DFT results

ZnEt2 adsorbed on bare tetragonal SrTiO3(001), TiO2-ended, coverage 0.83 per nm², reacted: split into ZnC2H5 (on O) and C2H5 (on Ti), 1 Zn-C bond opened; rev-vdW-DF2//r²SCAN+rVV10 (remark: not checked against measurements; the real surface's reconstruction is left out; other products may be lower); adsorption energy of the reacted state relative to the gas-phase molecule (negative if exothermic) -1.23 eV
interfacial diffusion of C at the Rh(111)/TaN(0001) coincidence interface with Ta-terminated WC-type TaN, 16:13 heterointerface supercell, azimuthal angle 13.9°, misfit strain of 1.5% and 1.5% accommodated in TaN; PBEsol (remark: the same calculation in r2SCAN missed its lab check; an idealized interface; metastable, as the host can rebuild around the defect); ΔE_sub of C relative to the most stable C state there 2.04 eV
lone Rh ad-atom on Pt(111); transition-state theory on r²SCAN+rVV10 (remark: this method missed its lab check on barriers); hopping rate per path in the easiest direction at 25 °C 2.8e+09 s⁻¹; hopping rate per path in the easiest direction at 100 °C 1e+10 s⁻¹; hopping rate per path in the easiest direction at 250 °C 4.5e+10 s⁻¹
monoclinic hafnia in P2_1/c, iridium replacing hafnium, charge +2, spin 3/2, about C1 symmetry, nucleus: Hf with 7 O at 2.02 to 2.40 Å, 3.39 Å from the atom with the most spin; PBEsol on HSE06 geometries (remark: the ground state is unsure); ∫(ρ↑ − ρ↓) dV over the atom's Voronoi cell 0.007 electrons